Simulation summary

Within SevenNet-0 (machine-learned potential), Ga5Al2As4Sb3 [R3m] (remark: without LO-TO splitting) is found to have an ω_max(Γ) of 324 cm-1.
Within PET-MAD-S 1.6 (machine-learned potential), Cs2SnZn2Te4 [C2/m] (remark: without LO-TO splitting) is found to have an ω_max(Γ) of 191 cm-1.
Sn3PbSi [R3m] was studied in GGA-PBEsol (remark: without LO-TO splitting), where its ω_max(Γ) equals 311 cm-1.
YWO4 [Cmmm] ((001) biaxial strain, ε = -3%) was studied in r2SCAN meta-GGA (remark: without LO-TO splitting), where its ω_max(Γ) equals 868 cm-1.
Within r2SCAN meta-GGA, CdSrMgMoO6 [F-43m] (remark: without LO-TO splitting) is found to have an ω_max(Γ) of 868 cm-1.
Ca2IrNiO6 [I4/m] was studied in SevenNet-0 (machine-learned potential) (remark: without LO-TO splitting), where its ω_max(Γ) equals 702 cm-1.
Cr2Co [Fd-3m] ((111) biaxial strain, ε = -1%) was studied in GGA-PBEsol (remark: without LO-TO splitting), where its ω_max(Γ) equals 361 cm-1.
Within MACE-MPA-0 (machine-learned potential), Si7C [Amm2] (+3.38% shear strain between [100] and [001]) (remark: without LO-TO splitting) is found to have an ω_max(Γ) of 509 cm-1.
La2TaNb3Ru4 [C222] was studied in PET-OMat-S (machine-learned potential) (remark: without LO-TO splitting), where its ω_max(Γ) equals 251 cm-1.
Nb2MoZn [P4/mmm] was studied in MACE-MPA-0 (machine-learned potential) (remark: without LO-TO splitting), where its ω_max(Γ) equals 185 cm-1.
Within GGA-PBEsol, Na2SrPbBr6 [R3] (remark: without LO-TO splitting) is found to have an ω_max(Γ) of 153 cm-1.
TaW2Ga [P4/mmm] was studied in GGA-PBEsol (remark: without LO-TO splitting), where its ω_max(Γ) equals 232 cm-1.
HfTi2GeO8 [Immm] was studied in GGA-PBEsol (remark: without LO-TO splitting), where its ω_max(Γ) equals 813 cm-1.
Within PET-MAD-S 1.6 (machine-learned potential), CsRhTe2 [R-3m] (remark: without LO-TO splitting) is found to have an ω_max(Γ) of 194 cm-1.
Si2SnGe [Cc] (+1% uniaxial deformation along [001]) was studied in r2SCAN meta-GGA (remark: without LO-TO splitting), where its ω_max(Γ) equals 476 cm-1.
Within r2SCAN meta-GGA, α-SnS ((100) biaxial strain, ε = -2%) (remark: without LO-TO splitting) is found to have an ω_max(Γ) of 291 cm-1.
K2CdGeCl6 [R3] was studied in PET-OMat-S (machine-learned potential) (remark: without LO-TO splitting), where its ω_max(Γ) equals 248 cm-1.
Within r2SCAN meta-GGA, BaSrS2O8 [R-3] (at 10 GPa) (remark: without LO-TO splitting) is found to have an ω_max(Γ) of 1188 cm-1.
Within PET-OMAD-S (machine-learned potential), LaCu4Ag2 [I4/mmm] (remark: without LO-TO splitting) is found to have an ω_max(Γ) of 250 cm-1.
Sr3Co2O6 [I4/mmm] was studied in PET-OMat-S (machine-learned potential) (remark: without LO-TO splitting), where its ω_max(Γ) equals 492 cm-1.
Ga2Al3N3As2 [Imm2] was studied in GGA-PBEsol (remark: without LO-TO splitting), where its ω_max(Γ) equals 625 cm-1.
Y2Ge [R-3m] was studied in HSE06 hybrid DFT (remark: without LO-TO splitting), where its ω_max(Γ) equals 182 cm-1.
Na2LuScSeS3 [Pm] was studied in MACE-MPA-0 (machine-learned potential) (remark: without LO-TO splitting), where its ω_max(Γ) equals 279 cm-1.
Within GGA-PBEsol, MnSnF6 [Fm-3m] (remark: not the ground state; doubtful: two programs disagree under PBEsol; without LO-TO splitting) is found to have an ω_max(Γ) of 550 cm-1.